r²SCAN run on Ba2CaCdC4O12 [Pm] finished: mean bond length between the Cd site and its 7 nearest neighbours = 2.364 Å